First-principles data

## NbVO₅ (Cc, #9), neutral copper interstitial (Cuᵢ), 28-atom simulation cell
DFT (PBEsol) results
largest host-atom relaxation distance: 0.214 Å

## CaGa₂P₂ (P6₃/mmc, #194), neutral native calcium interstitial (Caᵢ), 30-atom simulation cell
DFT (PBE) results
largest host-atom relaxation distance: 0.323 Å

## CuAlTe₂ (R3m, #160), neutral native copper interstitial (Cuᵢ), 28-atom simulation cell
DFT (PBEsol) results
largest host-atom relaxation distance: 2.278 Å

## GeSb₂Se₂Te₂ (R3m, #160), neutral native antimony interstitial (Sbᵢ), 28-atom simulation cell
rVV10 results
largest host-atom relaxation distance: 1.010 Å

## Al2Cu (P-3m1), neutral Cu interstitial, 27-atom cell
DFT (PBE) results
largest host-atom relaxation distance: 0.308 Å

## C15 SrRh₂, neutral carbon interstitial (Cᵢ), 24-atom simulation cell
r2SCAN meta-GGA results
largest host-atom relaxation distance: 0.212 Å

## TiNbC (P3m1, #156), neutral nitrogen interstitial (Nᵢ), 27-atom simulation cell
DFT (PBEsol) results
largest host-atom relaxation distance: 0.185 Å

## MoPO5 (P4/n), neutral Mo vacancy, 28-atom cell
r2SCAN meta-GGA results
largest host-atom relaxation distance: 0.201 Å

## ordered Ge₀.₃Si₀.₇ (P1, #1), neutral hydrogen interstitial (Hᵢ), 30-atom simulation cell
DFT (PBE) results
largest host-atom relaxation distance: 0.465 Å

## LiSbS3 (R3c), neutral S interstitial, 30-atom cell
DFT (PBEsol) results
largest host-atom relaxation distance: 0.478 Å

## Hf₂ZrTiO₈ (Pm, #6), neutral native hafnium interstitial (Hfᵢ), 24-atom simulation cell
DFT (PBE) results
largest host-atom relaxation distance: 1.649 Å

## ε-CoSi, neutral nitrogen interstitial (Nᵢ), 32-atom simulation cell
DFT (PBEsol) results
largest host-atom relaxation distance: 0.394 Å